Computed values

the study of a defect (r2SCAN, along one configuration coordinate) gives Ti on Zr's site in ZrO2 (space group Pca21) a defect luminescence FWHM at 300 K of 0.64 eV and a total Huang-Rhys (HR) factor of the defect centre of 12.4.
the study of a defect (r2SCAN+rVV10, along one configuration coordinate) predicts that a P-for-Se substitution in monoclinic As2Se3 (space group P2_1/c) has a defect luminescence FWHM at 300 K of 0.41 eV and a total Huang-Rhys (HR) factor of the defect centre of 55.1.
the study of a defect (r2SCAN+rVV10, along one configuration coordinate) predicts that an Ag-for-Cd substitution in orthorhombic Cd4TeSe3 (space group Pmm2) has a defect luminescence FWHM at 300 K of 0.21 eV and a total Huang-Rhys (HR) factor of the defect centre of 9.3.
the study of a defect (r2SCAN, along one configuration coordinate) predicts that a Sn-for-vanadium substitution in orthorhombic Bi24V2O41 (space group P222) has a defect luminescence FWHM at 300 K of 0.55 eV and a total Huang-Rhys (HR) factor of the defect centre of 17.2.
the study of a defect (r2SCAN, along one configuration coordinate) gives a Mn-for-Al substitution in YAM (Y4Al2O9) a defect luminescence FWHM at 300 K of 0.82 eV and a total Huang-Rhys (HR) factor of the defect centre of 16.6.
the study of a defect (r2SCAN+rVV10, along one configuration coordinate) predicts that a N-for-S substitution in alpha-As4S4 has a defect luminescence FWHM at 300 K of 0.22 eV and a total Huang-Rhys (HR) factor of the defect centre of 4.5.
the study of a defect (r2SCAN+rVV10, along one configuration coordinate) gives a B-for-C substitution in tetragonal CO2 (space group P4_2/mnm) (remark: relaxed again to a volume 9% smaller than its try's) a defect luminescence FWHM at 300 K of 0.39 eV and a total Huang-Rhys (HR) factor of the defect centre of 3.3.
the study of a defect (r2SCAN+rVV10, along one configuration coordinate) gives a vanadium-for-Ga substitution in monoclinic AgGaTeS (space group Cc) a defect luminescence FWHM at 300 K of 0.19 eV.
the study of a defect (r2SCAN+rVV10, along one configuration coordinate) predicts that a Sb-for-Te substitution in rhombohedral Ga7Te10 (space group R32) has a defect luminescence FWHM at 300 K of 0.24 eV and a total Huang-Rhys (HR) factor of the defect centre of 12.1.
the study of a defect (r2SCAN+rVV10, along one configuration coordinate) predicts that Ti on V's site in beta-V2O5 (space group P21/m) has a defect luminescence FWHM at 300 K of 0.58 eV and a total Huang-Rhys (HR) factor of the defect centre of 11.5.
the study of a defect (r2SCAN+rVV10, along one configuration coordinate) predicts that an As-for-Te substitution in tetragonal Cd2TeSe (space group P-4m2) has a defect luminescence FWHM at 300 K of 0.18 eV.
the study of a defect (r2SCAN, along one configuration coordinate) predicts that a Bi-for-Si substitution in monoclinic Cu2ZnSiTe2Se2 (space group C2) has a defect luminescence FWHM at 300 K of 0.15 eV.